First-principles data

[PET-OMat-S (machine-learned potential)] HfSn2TeS4Se, atomically thin sheet: alloy formation energy referenced to the corresponding HfSn2S5Se and HfSn2Te5Se sheets = 5.230 meV/atom